rhombohedral MnV3Ta2(01-15) surface (R-3m), NM calculation
functional: r²SCAN
work function: 4.04 eV

monoclinic Ti5ZrN6(1 0 -1) surface (C2/m)
functional: r²SCAN
work function: 2.60 eV

Sc2AlH2 (P-3m1), (11-20) surface
functional: r²SCAN
work function: 2.89 eV

RbAg6Te2 (P4/mmm), (001) surface
functional: r²SCAN+rVV10
work function: 2.20 eV

CsK2 (Fd-3m), (110) surface
functional: RPBE
work function: 2.05 eV

orthorhombic IrCo2(0 1 0) surface (Cmcm), NM calculation
functional: r²SCAN+rVV10
work function: 5.32 eV

orthorhombic PdPt2Si(0 2 1) surface (Cmcm)
functional: r²SCAN
work function: 5.08 eV

hexagonal Ru6Nb7B8(11-20) surface (P6/m)
functional: r²SCAN
work function: 4.50 eV

monoclinic RuZnO4(1 1 -1) surface (P2/c)
functional: r²SCAN
work function: 6.59 eV

half-Heusler SnIrTi(1 0 0) surface
functional: r²SCAN
work function: 4.19 eV

tetragonal V2Ba2O5(1 0 1) surface (P4/mmm)
functional: r²SCAN
work function: 1.68 eV

hexagonal ordered Zr0.25Ti0.75(11-21) surface (P6_3/mmc)
functional: r²SCAN
work function: 3.63 eV

hexagonal In3Nd5Ca(10-11) surface (P-62m)
functional: r²SCAN
work function: 3.11 eV

Cu6Sn5 (C2/c), (11-1) surface
functional: r²SCAN
work function: 4.39 eV

tetragonal Ni2SmP2(1 1 6) surface (I4/mmm), NM calculation
functional: r²SCAN
work function: 3.68 eV

L10 titanium aluminide(1 0 1) surface
functional: r²SCAN
work function: 4.36 eV

α-tungsten monoboride(0 0 1) surface
functional: GGA-PBEsol
work function: 4.71 eV

HfSb (P213), (100) surface
functional: r²SCAN
work function: 4.05 eV

orthorhombic Pd3NbTa2(1 0 2) surface (Pmma)
functional: r²SCAN
work function: 4.50 eV

orthorhombic In2BiTe3(0 0 1) surface (Immm)
functional: r²SCAN+rVV10
work function: 4.50 eV

monoclinic Pt6Si5(1 0 3) surface (P2_1/m)
functional: RPBE
work function: 4.69 eV

TaPt4 (I4/m), (301) surface
functional: r²SCAN
work function: 4.84 eV

LaPdCd2 (Cmcm), (170) surface
functional: r²SCAN
work function: 3.23 eV

rhombohedral Fe9Sc2Th(01-18) surface (R-3m)
functional: r²SCAN
work function: 3.73 eV